First-principles data

Calculations on a statistically disordered mixed crystal of (La0.25Gd0.75)2O3 (P-3m1) with DFT (r2SCAN) yield a mean nearest-neighbour La–O distance of 2.50 angstrom and a mean nearest-neighbour Gd–O distance of 2.43 angstrom. With DFT (r2SCAN), we obtain for La2PdGa10(101) surface (I4/mmm) (outermost layer Ga, subsurface Ga, Ga, Ga and La) a surface energy of 0.93 J/m^2. With hybrid DFT (HSE06), we obtain for Pd3(AsO4)2(001) surface (P-1) (outermost layer O, subsurface PdO, from the bulk band edges) an electron affinity (EA) of 4.12 eV. Calculations on a vacant fluorine site in matlockite-type SrClF (in the growth regime where the defect forms most readily) with r2SCAN with HSE06 band edges yield a midgap formation energy of -1.27 eV. Calculations on the (001) surface of YPt5Al2 (I4/mmm) (ending in 2 Pt over 2 Al and, on the other side, ending in YPt over 2 Pt) with DFT (r2SCAN) yield an average surface formation energy of 1.66 J/m^2 and an isotropic part of the mean tensile surface stress of 3.5 N/m. Calculations on the complex formed by a silicon atom occupying a lanthanum lattice site and a silicon atom occupying a lanthanum lattice site in hexagonal La2O3 with DFT (r2SCAN) yield a transition level ε(3+/2+) measured from the VBM of 0.03 eV and a transition level ε(2+/0) measured from the VBM of 3.55 eV. Calculations on Mn5Ga2B2(001) surface (Cmce) (outermost layer a half-occupied layer of MnGa2, subsurface B) with DFT (r2SCAN) yield an E_vac − EF of 4.20 eV. With DFT (r2SCAN), we obtain for TiP (P63/mmc) an average volume per atom of 15.5 Å³ per atom.